Calculated properties

Crystal  Functional  Static dielectric constant ε0
iridarsenite (iridium diarsenide)  r2SCAN  24